{"compound": "MgS", "space_group": "F-43m", "method": "r2SCAN with spin–orbit coupling", "r2SCAN gap with the coupling [eV]": 4.11}
{"compound": "C18H6Ca3O12", "space_group": "R-3, rhombohedral", "method": "r2SCAN with spin–orbit coupling", "r2SCAN gap with the coupling [eV]": 3.73}
{"compound": "SI2O6", "space_group": "C2/c", "method": "r2SCAN with spin–orbit coupling", "r2SCAN gap with the coupling [eV]": 2.13}
{"compound": "northupite (Na3Mg(CO3)2Cl)", "method": "r2SCAN with spin–orbit coupling", "r2SCAN gap with the coupling [eV]": 4.89}
{"compound": "C15H23AlSi", "space_group": "P-1, triclinic", "method": "r2SCAN with spin–orbit coupling", "r2SCAN gap with the coupling [eV]": 2.65}
{"compound": "HfIrZnAl", "space_group": "F-43m, cubic", "method": "r2SCAN with spin–orbit coupling", "r2SCAN gap with the coupling [eV]": 0.14}
{"compound": "CsKTl2Te2", "space_group": "P-3m1, trigonal", "method": "r2SCAN with spin–orbit coupling", "r2SCAN gap with the coupling [eV]": 1.11}
{"compound": "K2AuTlO", "space_group": "P21/m", "method": "r2SCAN with spin–orbit coupling", "r2SCAN gap with the coupling [eV]": 0.30}
{"compound": "NaAcTe2O8", "space_group": "I-4, tetragonal", "method": "r2SCAN with spin–orbit coupling", "r2SCAN gap with the coupling [eV]": 3.05}
{"compound": "K3As2Br9", "space_group": "P-3m1, trigonal", "method": "r2SCAN with spin–orbit coupling", "r2SCAN gap with the coupling [eV]": 1.95}
{"compound": "KNaTeO3", "space_group": "P-3", "method": "r2SCAN with spin–orbit coupling", "r2SCAN gap with the coupling [eV]": 3.86}
{"compound": "C4H14O6P2Sn", "space_group": "P21/c, monoclinic", "method": "r2SCAN with spin–orbit coupling", "r2SCAN gap with the coupling [eV]": 6.16}
{"compound": "rubidium difluoroiodate (RbIO2F2)", "space_group": "Pca21, orthorhombic", "method": "r2SCAN with spin–orbit coupling", "r2SCAN gap with the coupling [eV]": 4.52}
{"compound": "Cs2Mg3F8", "space_group": "C2/m, monoclinic", "method": "r2SCAN with spin–orbit coupling", "r2SCAN gap with the coupling [eV]": 6.75}
{"compound": "Zn2InSbO6", "space_group": "C2/c, monoclinic", "method": "r2SCAN with spin–orbit coupling", "r2SCAN gap with the coupling [eV]": 1.72}
{"compound": "MgZn2WO6", "space_group": "R3, rhombohedral", "method": "r2SCAN with spin–orbit coupling", "r2SCAN gap with the coupling [eV]": 2.97}